Computed values

Q: What does r2SCAN with a full core hole give for an O atom (neighbours Ga at 1.93 Å (which has 4 O), Zn at 1.95 Å (5 O), Ga at 1.97 Å (5 O)) in amorphous InGaZnO4 (quenched, defect-free, sample ID 4, 1 eV broadening applied, energy calibrant: measured ZnO peak) (remark: such values missed their lab check; a learned potential made the glass)?
A: The oxygen K-edge XAS onset (0.25 Mb cross-section threshold) is 531.88 eV, the O K-edge absorption centroid position in the 528–548 eV window is 538.82 eV, the position of the 1st of 4 absorption peaks at the O K edge is 534.3 eV, the O K-edge NEXAFS peak energy (2nd peak out of 4) is 538.6 eV, the energy of the 3rd of 4 peaks in the O K-edge XAS spectrum is 541.5 eV and the O K-edge NEXAFS peak position (4th of 4) is 545.6 eV.